crystal; symmetry; system; theory; remark; result
RuCoNi; P3m1; -; v2-sregTM; -; net moment 0.8 μB/atom
ordered Hg₀.₅Zn₀.₅Se₀.₅Te₀.₅; C2; P1 order with 50% unlike pairs; r2SCANh; -; computed band gap 0.9 eV
CaAuMg3; I4mm; -; r²SCAN; -; "density 4.164 g/cm³; mean distance to the nearest neighbour 2.826 Å; lattice constant a 4.322 Å; lattice constant c 13.24 Å; mean distance from the Mg site to its first shell of neighbours 2.997 Å"
Ba₂CoPtN; P4/mmm; at 4 GPa; HSE06; -; volume 22 Å³/atom
CdHg2ZnTe4; I-4; -; r²SCAN; -; energy of formation -0.4 eV/atom
TaAsP; P2/c; +0.8% uniaxial strain along [010]; r²SCAN; -; volume 17 Å³/atom
Ta₃CuAu₂Zn₆; Cmmm; -; LDA; -; density of states within about 0.4 eV of the Fermi level 0.379 states/eV per atom
ordered In₀.₆Ga₀.₄As; P4/mmm; -; PBEsol; -; energy of formation 0.1 eV/atom
Ta3Mn2Ni; Cmmm; -; PBEsol; -; computed band gap 0.0 eV
Pb₂Ti₂O₅; Pmmm; -; HSE06; -; density of states within about 0.2 eV of the Fermi level 0.110 states/eV per atom
Cu₂HfP₂; P-3m1; -1.5% biaxial strain in the (0001) plane; TM; -; "density of states within about 0.2 eV of the Fermi level 0.134 states/eV per atom; energy relative to the unstrained cell 6.600 meV/atom; mean in-plane stress, positive in tension -4.499 GPa"
RePt₃O₆; Cmmm; -; HSE06; doubtful: the cell is unstable against strain in DFT; "shear modulus (Hill average) 73.84 GPa; Young's modulus (Hill average) 202.8 GPa; Poisson's ratio (Hill average) 0.373; longitudinal speed of sound in a polycrystal 5.320 km/s; transverse speed of sound in a polycrystal 2.394 km/s; elastic Debye temperature 359.5 K"